Computed values

amorphous phase of YAl, melt-quenched; DFT (PBEsol) (remark: even the perfect host changes shape in PBEsol, so it may not keep this structure; a learned potential made the glass); shortest distance from Al to the nearest Al 2.51 Å; shortest distance from Al to the nearest Y 2.84 Å; shortest distance from Y to the nearest Y 3.07 Å
Li2RhIn (space group F-43m), r2SCAN structure; PBEsol + Boltzmann transport with a constant mean free path (remark: not checked against measurements); transverse orbital magnetoresistance Δρ/ρ (averaged over three axes, with field times mean free path at 100 T nm) 0.60 %; transverse orbital magnetoresistance Δρ/ρ (averaged over three axes, with field times mean free path at 1000 T nm) 21 %; longitudinal orbital magnetoresistance Δρ/ρ (averaged over three axes, with field times mean free path at 100 T nm) 0.21 %; longitudinal orbital magnetoresistance Δρ/ρ (averaged over three axes, with field times mean free path at 1000 T nm) 5.3 %
gaseous TaCl4(OtBu), name: (tert-butoxo)tetrachlorotantalum; ωB97M-V without VV10//ωB97X-D3(BJ) (remark: not checked against measurements); mean static electronic polarizability 23.1 Å³
tungsten carbide (WC) (space group P-6m2, No. 187), Ag diffusion by exchange with a vacancy, on W's site, paired with a vacancy of W, rich limits set by the pure elements or spontaneous vacancies, ignoring other compounds; PBEsol on r2SCAN geometries (remark: the same calculation in r2SCAN missed its lab check; diffusion in real samples may be far faster); activation energy of diffusion with equilibrium vacancies (W-rich) 9.68 eV; activation energy of diffusion with equilibrium vacancies (C-rich) 9.19 eV
dissociative electron attachment to gas-phase BHF2 yielding BHF⁻ + F; r2SCAN-D4//ωB97X-D3(BJ) (remark: not checked against measurements); thermochemical threshold energy at 0 K 7.13 eV
gaseous RuMe(CO)2, name: dicarbonyl(methyl)ruthenium; ωB97M-V//ωB97X-D3(BJ) (remark: not checked against measurements; unsure, as CCSD(T) disagrees); vertical electron affinity 1.52 eV; adiabatic electron affinity 1.76 eV
Mo(110) with a terrace Cl density of 0.9 per nm², etch step *Mo + *Cl → MoCl(g) (the Mo is an adatom, and takes Cl from the terrace), 1.12 nm² cell; r2SCAN+rVV10 (remark: the open-shell product is less sure); zero-point correction to the reaction energy (to the separated products) -0.05 eV
aqueous-phase indium–arsenic bond oxidation of In(OH)2(H2O)-AsH2 (a model cluster for InAs) with H2O2 as the oxidizing agent and H3O⁺ present, 3 further explicit waters, etchant at 1 mol/L, its parts already together, multistep oxidation; ωB97M-V/C-PCM//B3LYP-D4 (remark: this method missed its lab check; B3LYP-D4 and ωB97M-V disagree, so the saddle may be misplaced; probably too high, as this functional overestimates saddles with a long O-O bond; the metal has fewer neighbors than in many solids, so may react far more easily than its film; the metal may hold too few waters; ωB97M-V's barriers on metals are below measured ones); Gibbs energy barrier at 25 °C (largest rise from the reactants or any minimum reached first, even off the path) 145.0 kJ/mol; log10 of the Eyring rate per bond in s⁻¹ (25 °C, 1 mol/L of preassociated etchant) -12.6
gaseous GaHF2, name: difluorohydridogallium; ωB97M-V//ωB97X-D3(BJ) (remark: not checked against measurements); adiabatic ionization energy (the cation is rearranged) 10.08 eV; adiabatic electron affinity 0.97 eV; anion vertical detachment energy 2.14 eV
adatom of H on the S face on free-standing monolayer MoSSe (Janus 2H); hybrid DFT (HSE06) (remark: a charge is only barely stable); most stable charge with Fermi level in mid gap 1 e; highest stable charge 1 e; lowest stable charge -1 e
elementary step CH3NH* + * → CH3N* + H* on Ni(111); RPBE//rev-vdW-DF2; activation barrier from the adsorbed reactant 0.70 eV
acid hydrolysis of the Si–N bond in the SiCN cluster model Si(OH)3-N(CH3)2 by aqueous H3O⁺, 3 further explicit waters, etchant at 1 mol/L, associative path; ωB97M-V/C-PCM//B3LYP-D4 (remark: this method missed its lab check; the change with temperature is unreliable; ωB97M-V's Si-N barriers are far below those from measured etch rates); log10 of the Eyring rate per bond in s⁻¹ (80 °C, 1 mol/L of etchant) 6.9; log10 of the Eyring rate per bond in s⁻¹ (160 °C, 1 mol/L of etchant) 8.1
gas-phase reaction Ge(NHtBu)4 → Ge(NH2)(NHtBu)3 + Me2C=CH2; transition-state theory on ωB97M-V//PBE0-D3(BJ) (remark: not checked against measurements); log10 of the high-pressure rate constant in s⁻¹ (200 °C) -16.8; log10 of the high-pressure rate constant in s⁻¹ (300 °C) -11.6; log10 of the high-pressure rate constant in s⁻¹ (400 °C) -8.0
otherwise clean silicon (001) surface with (2×1) terraces separated by rebonded SB steps, reaction H* + H* → H2(g) (recombinative desorption) at two neighbouring rebonded atoms at a step's foot (Ge-H and Ge-H), 4.73 nm² cell; r2SCAN+rVV10 (remark: this method missed its lab check on barriers; a structure isn't fully relaxed; the steps were kept buckled, though a level form with spins is lower in some methods); activation barrier 1.54 eV; reverse barrier (from the adsorbed products) 0.15 eV
Ru(s) formation from RuCl4(g) and 4 SiH(CH3)3(g) with 4 SiCl(CH3)3(g) and 2 H2(g) as by-products; ωB97M(2) with measured sublimation enthalpies (remark: the same calculation in ωB97M-V missed its lab check); reaction enthalpy at 298 K -6.77 eV
amorphous Ga2O3, O atom (bonded to 3 Ga; 3.74 Å from the defect) at an O vacancy holding two H (charge +2; as one H on metal and a hydroxyl; the missing O was bonded to 3 Ga; nearest metals Ga at 1.8 Å, Ga at 1.9 Å, Ga at 2.4 Å, Ga at 3.1 Å and Ga at 3.5 Å); DFT (r2SCAN) (remark: such values missed their lab check; a learned potential made the glass); quadrupole coupling C_Q of ¹⁷O 5.85 MHz; field-gradient asymmetry η 0.60
Ga (space group Cmcm); r2SCAN + Boltzmann transport (remark: the lattice has imaginary phonons at 295 K in one or more functionals); phonon-limited resistivity at 373 K (along a) 15.3 μΩ cm; phonon-limited resistivity at 373 K (along b) 12.8 μΩ cm; phonon-limited resistivity at 373 K (along c) 9.95 μΩ cm; phonon-limited resistivity at 373 K (averaged over directions) 12.3 μΩ cm
isolated Ir atom on defective free-standing ML 1T-HfSe2 (one V_Se, upper Se sublayer), where it lands from below; r2SCAN+rVV10 (remark: the spin state depends on the k-mesh); Hirshfeld moment of Ir 0.03 μB; net spin moment 1 μB
CuAl (space group C2/m), off-center Cl on Al's site, the 4i Al site whose nearest neighbor is Cu at 2.43 Å, cell with β = 125°; LAK + defect scattering theory (remark: not checked against measurements); residual resistivity in the dilute limit (averaged over directions) 24.0 μΩ cm per at.%
rutile TiO2 with 1 N for O and 1 interstitial H in 8 formula units, lowest arrangement found, stress-free, space group Cm, the ideal rutile cell's axes a ≤ b; DFT-LDA (remark: the same calculation in PBEsol on the r2SCAN+rVV10 structure missed its lab check); optical permittivity along a 7.55; optical permittivity along b 7.67; optical permittivity along c 8.87
gas-phase SiHFClI fragmenting into SiFClI and atomic hydrogen; r2SCAN-D4//ωB97X-D3(BJ) (remark: not checked against measurements); bond dissociation energy at 0 K 3.64 eV
the gas-phase dissociation GeMe3(OCH2CF3)⁻ → GeMe2(OCH2CF3)⁻ + CH3; ωB97M-V//ωB97X-D3(BJ) (remark: not checked against measurements; the ion is at best metastable; a dipole-bound anion wouldn't show in this basis); dissociation energy at 0 K 0.73 eV
gas-phase reaction In(iPr)Cl2 → InCl2 + iPr; a collision-limit estimate on PBE0-D3(BJ) (remark: not checked against measurements); log10 of an upper bound on the high-pressure rate constant in s⁻¹ (200 °C) -4.1; log10 of an upper bound on the high-pressure rate constant in s⁻¹ (300 °C) 0.0; log10 of an upper bound on the high-pressure rate constant in s⁻¹ (400 °C) 2.9
gas-phase dissociation Rh(thd)⁺ → Rh⁺ + thd, thd: 2,2,6,6-tetramethyl-3,5-heptanedionato; ωB97M-V//ωB97X-D3(BJ) (remark: not checked against measurements; an atom's spin-orbit lowering may be too small); dissociation energy at 0 K 3.83 eV
isolated neutral Sr–I diatomic system, lowest electronic state found, spin-unrestricted; scalar-relativistic CCSD(T) (remark: unlike r2SCAN's); net number of unpaired spins (1.4 Å apart) 1
amorphous InGaZnO4 quenched at 3 K/ps, O atom (neighbours Ga at 1.82 Å (which has 4 O), Ga at 1.83 Å (4 O), Zn at 2.00 Å (4 O)), defect-free, quenched sample 7; HSE06 ΔSCF on r2SCAN geometries (remark: not checked against measurements; a learned potential made the glass); core-level O 1s binding-energy shift (relative to its element's mean in the defect-free film) 0.52 eV
SrPtSb (space group P-6m2); PBEsol + Boltzmann transport with electron-phonon scattering (remark: the same calculation in r2SCAN missed its lab check; without dispersion, so weakly bound layers or chains may lie too far apart); phonon-limited resistivity at 295 K (along a) 19.7 μΩ cm; phonon-limited resistivity at 295 K (along c) 103 μΩ cm; phonon-limited resistivity at 295 K (from the conductivity's mean over directions) 27.0 μΩ cm; electron mean free path at 295 K, as ρλ over the phonon-limited resistivity 5.41 nm
gaseous GeCl4(PMe3), name: tetrachloro(trimethylphosphine)germanium; r2SCAN-D4//ωB97X-D3(BJ) (remark: not checked against measurements); vertical ionization energy 9.11 eV; adiabatic ionization energy (the cation is in loosely held pieces) 7.39 eV; vertical electron affinity 0.72 eV; adiabatic electron affinity 1.87 eV; anion vertical detachment energy 2.76 eV
amorphous In-Ga-Zn oxide (In:Ga:Zn = 1:4:1), Ga atom (neighbours O at 1.83, 1.84, 1.87 and 1.90 Å; nearest metal Ga at 2.87 Å; 2.75 Å from the defect) at interstitial H (charge +1; as a hydroxyl; nearest metals Ga at 2.5 Å, In at 2.7 Å, Ga at 2.8 Å, In at 3.1 Å and Ga at 3.2 Å); DFT (r2SCAN) (remark: such values missed their lab check; a learned potential made the glass); quadrupole coupling C_Q of ⁷¹Ga 17.2 MHz; field-gradient asymmetry η 0.21
SrPd4B (strontium palladium boride) (space group Pnma, No. 62), r2SCAN structure, axes b < a < c; r2SCAN+SOC; ballistic conductance per area (across the (001) plane) 0.221 ×10¹⁵ S/m²; ballistic conductance per area (across the (100) plane) 0.405 ×10¹⁵ S/m²; ballistic conductance per area (across the (010) plane) 0.279 ×10¹⁵ S/m²; ballistic conductance per area (across the (110) plane) 0.337 ×10¹⁵ S/m²; ballistic conductance per area (across the (101) plane) 0.371 ×10¹⁵ S/m²; ballistic conductance per area (across the (011) plane) 0.273 ×10¹⁵ S/m²
bare a-HfO2 slab, etch step CH3Cl(g) → CH3 (on 1 O) + Cl (on 1 Hf) (CH3Cl breaking its C-Cl bond), 1.19 nm² cell; RPBE//r2SCAN+rVV10 (remark: not checked against measurements; one patch of a glass that a learned potential made); activation barrier (from the adsorbed state) 1.54 eV; transition-state energy (relative to the separated reactants) 1.23 eV; reverse barrier 1.86 eV
EI fragmentation of gaseous Ba(OH) to Ba⁺ (Ba(OH) + e⁻ → Ba⁺ + OH + 2e⁻); PBE0-D3(BJ)//ωB97X-D3(BJ) (remark: not checked against measurements); thermochemical threshold energy at 0 K 9.66 eV